{"compound": "Ti4Cd3Hg", "space_group": "I4/mmm", "method": "GGA-PBEsol", "transverse elastic wave velocity in the polycrystal [km/s]": 2.404, "Debye characteristic temperature from elastic data [K]": 305.4}
{"compound": "Gd3Na2InS6 (gadolinium sodium indium sulfide)", "space_group": "C2/m, #12", "method": "GGA-PBEsol", "transverse elastic wave velocity in the polycrystal [km/s]": 2.321, "Debye characteristic temperature from elastic data [K]": 267.5}
{"compound": "Mg5TiAl2", "space_group": "C222", "method": "MACE-MPA-0 (machine-learned potential)", "transverse elastic wave velocity in the polycrystal [km/s]": 3.286, "Debye characteristic temperature from elastic data [K]": 403.3}
{"compound": "BaSr2ZrAl2O9", "space_group": "P-3m1", "method": "GGA-PBEsol", "transverse elastic wave velocity in the polycrystal [km/s]": 3.840, "Debye characteristic temperature from elastic data [K]": 553.9}
{"compound": "Sn2Pb2In4Rb3K", "space_group": "I4mm, #107", "method": "MACE-MPA-0 (machine-learned potential)", "transverse elastic wave velocity in the polycrystal [km/s]": 1.184, "Debye characteristic temperature from elastic data [K]": 117.1}
{"compound": "CdKSbBr5Cl", "space_group": "P1, #1", "method": "PET-OMAD-S (machine-learned potential)", "transverse elastic wave velocity in the polycrystal [km/s]": 1.114, "Debye characteristic temperature from elastic data [K]": 114.5}
{"compound": "GdZn2Al2 intermetallic", "space_group": "I4/mmm, #139", "method": "HSE", "transverse elastic wave velocity in the polycrystal [km/s]": 2.961, "Debye characteristic temperature from elastic data [K]": 367.6}
{"compound": "AlIn4P4As", "space_group": "I-4m2, #119", "method": "GGA-PBEsol", "transverse elastic wave velocity in the polycrystal [km/s]": 2.683, "Debye characteristic temperature from elastic data [K]": 305.6}